Calculated properties

Calculations on Cu3PoS3Cl (R3m) with DFT-HSE06 yield a calculated bandgap of 1.71 eV.
With DFT-HSE06, we obtain for tetragonal Tl₂HgSiTe₄ (I-42m) a calculated bandgap of 0.88 eV.